First-principles data

Compound  Symmetry  System  Method  Remark  Specific surface energy [J m-2]
Sc₇Rh₂Se₂(010)  Imm2, No. 44  d_slab = 7.0 Å  PET-OMat-S (machine-learned potential)  -  1.65
MgCdZn2Te4  P3m1  (11-20) surface, 8.8 Å film  vdW-DF2  doubtful: it includes the strain energy of another functional's geometry  0.24
MnNbO₄(100)  I4̄m2, No. 119  d_slab = 5.8 Å  PBEsol  -  0.74
Ti₄Ir₂Co(0001)  R3̄m, No. 166  d_slab = 13.8 Å  PBEsol  -  1.57
AgIn(100)  P2₁/m, No. 11  d_slab = 6.5 Å  HISS  doubtful: it includes the strain energy of another functional's geometry  0.59
CuZrF₆(001)  C2/m, No. 12  d_slab = 8.3 Å  PBEsol  -  0.15
Y4Sc3  I4/mmm  (101) surface, 6.8 Å film  vdW-DF  doubtful: it includes the strain energy of another functional's geometry  1.18
Sn₂OFBr(110)  Cmme, No. 67  d_slab = 7.7 Å  r²SCAN  -  0.20
MnRhP(001)  Pnma, No. 62  d_slab = 10.5 Å  r²SCAN  -  1.48
Pt2PdB  Cmcm  (110) surface, 9.7 Å film  r²SCAN+rVV10  doubtful: it includes the strain energy of another functional's geometry  2.06
InAl₄P₂As₃(010)  Cm, No. 8  d_slab = 8.0 Å  PET-OMat-S (machine-learned potential)  -  0.70
Y₃NiGa₃Sn₂(101̄0)  P6̄2m, No. 189  d_slab = 18.7 Å  SOGGA  doubtful: it includes the strain energy of another functional's geometry  1.02
InAsO₄(110)  I4₁/amd, No. 141  d_slab = 9.7 Å  r²SCAN  -  0.82
Ti8AlSb2  C2/m  (110) surface, 11.8 Å film  HSE06  doubtful: it includes the strain energy of another functional's geometry  1.92
Hf3ZrRh2  P4/mmm  (110) surface, 4.6 Å film  r²SCAN  -  1.66
NbGeAs(100)  P4/nmm, No. 129  d_slab = 7.1 Å  r²SCAN+D3(BJ)  -  1.99
TaSnSe2  P-6m2  (11-20) surface, 6.8 Å film  HSE06  doubtful: it includes the strain energy of another functional's geometry  0.86
SrMgPd₄Sn₂(112̄0)  R3̄m, No. 166  d_slab = 4.5 Å  MACE-MPA-0 (machine-learned potential)  -  0.78
La₂Rh₃Ge(101̄0)  P6₃/mmc, No. 194  d_slab = 14.6 Å  r²SCAN  -  1.26
ZrInSn(001)  Cmcm, No. 63  d_slab = 10.4 Å  HSE06  doubtful: it includes the strain energy of another functional's geometry  1.19
BeHgZn₂S₄(112̄0)  R3m, No. 160  d_slab = 9.4 Å  PBEsol  -  0.31
MoPt₃Pd₃(0001)  P6₃/m, No. 176  d_slab = 6.7 Å  HSE06  doubtful: it includes the strain energy of another functional's geometry  1.75
Cd3HgTe4  P3m1  (11-20) surface, 9.2 Å film  PBEsol  -  0.21
NbNi₄P₂(001)  P4₂/mnm, No. 136  d_slab = 3.5 Å  r²SCAN  -  2.11